Calculated properties

* LaCu₂InGe in P4/nmm: GAM density of states within about 0.2 eV of the Fermi level 0.462 states/eV per atom
* Mo₂ReS₅Te in Cm, freestanding sheet, 2L: rVV10 density of states within about 0.2 eV of the Fermi level 0.456 states/eV per atom
* Fe3Co2Ni3 in P4mm, (110) surface, 5.2 Å film: GAM density of states within about 0.2 eV of the Fermi level 1.212 states/eV per atom, spin polarisation near the Fermi level -68.54 %, largest spin moment on one atom 3.120 μB
* Mo2P3As in Cm, (010) surface, 4.7 Å film: GGA-PBEsol density of states within about 0.2 eV of the Fermi level 0.652 states/eV per atom
* MgCuSb(10-10) in P6₃mc, 11.2 Å thick film: r²SCAN density of states within about 0.2 eV of the Fermi level 0.160 states/eV per atom
* V₅Cr(100) in Cmmm, 6.2 Å thick film: GGA-PBEsol density of states within about 0.2 eV of the Fermi level 1.523 states/eV per atom
* MgScPd₄Ga₂ in R-3m: r²SCAN density of states within about 0.2 eV of the Fermi level 0.388 states/eV per atom
* YTaN₂ in R-3m: BLYP density of states within about 0.2 eV of the Fermi level 0.342 states/eV per atom, mean Fermi velocity 6.164 10⁵ m/s
* Cu₂GeSeTe₂ in Imm2: rVV10 density of states within about 0.2 eV of the Fermi level 0.248 states/eV per atom
* Ti3Cu2Ga in P4/mmm, (110) surface, 7.9 Å film: vdW-DF3-opt1 density of states within about 0.2 eV of the Fermi level 1.319 states/eV per atom
* Au₃InGaSb(100) in P2₁/m, 7.7 Å thick film: HSE (remark: doubtful) density of states within about 0.2 eV of the Fermi level 0.271 states/eV per atom
* NbWB in Cmcm: r2SCAN-L density of states within about 0.2 eV of the Fermi level 0.320 states/eV per atom
* FeCr2S4 in C2/m: DFT-LDA density of states within about 0.2 eV of the Fermi level 0.681 states/eV per atom
* NbNiSn(110) in F-43m, 10.5 Å thick film: mBEEF density of states within about 0.2 eV of the Fermi level 0.481 states/eV per atom
* PuCl₃(0001) in P6₃/m, 6.2 Å thick film: LDA+U (remark: doubtful) density of states within about 0.2 eV of the Fermi level 0.468 states/eV per atom, spin polarisation near the Fermi level 100 %
* Sr₃Mg₂Au₃Sn in Amm2: N12 (remark: doubtful) density of states within about 0.2 eV of the Fermi level 0.571 states/eV per atom